[HSE] CaSc2Te4 [P2/m]: calculated band gap = 0.85 eV
[r²SCAN] Ba2Ag5In3 [Ibam]: volume = 26.4 Å³/atom
[r²SCAN] Ti5Pt6Zn [Immm]: plasma frequency = 2.88 eV, rms Fermi velocity = 2.73 ×10⁵ m/s, resistivity times mean free path = 18.7 ×10⁻¹⁶ Ω m², lowest plasma frequency = 2.55 eV, highest plasma frequency = 3.26 eV, resistivity times mean free path along best axis = 13.0 ×10⁻¹⁶ Ω m²
[r²SCAN] BaCaGdSbO6 [C2/c]: nearest neighbours (Sb–O) = 1.97 Å, nearest neighbours (Gd–O) = 2.23 Å, nearest neighbours (Ca–O) = 2.41 Å, nearest neighbours (Ba–O) = 2.71 Å
[r²SCAN] Sr2Zn3Al [Cm]: nearest neighbours (Zn–Al) = 2.68 Å, nearest neighbours (Zn–Zn) = 2.70 Å, nearest neighbours (Sr–Zn) = 3.18 Å
[r²SCAN] zirconium disilicide (ZrSi2) [P6222]: mean Bader charge (Zr) = 1.38 e, mean Bader charge (Si) = -0.69 e
[r2SCAN+rVV10] MgIn4GeSe8 [R3m]: plasma frequency = 0.86 eV, rms Fermi velocity = 2.86 ×10⁵ m/s, resistivity times mean free path = 284 ×10⁻¹⁶ Ω m², lowest plasma frequency = 0.84 eV, highest plasma frequency = 0.90 eV, resistivity times mean free path along best axis = 282 ×10⁻¹⁶ Ω m²
[r²SCAN] Nb2Mo4Si5 [Ibam]: energy of formation = -0.50 eV/atom